Computed values

compound & symmetry & case & theory & cell volume per atom [Å^3/atom] \\
\hline
Bi3SbSeTe5 & Pm & +0.5% biaxial strain in the (001) plane & r2SCAN+D3(BJ) & 33.6 \\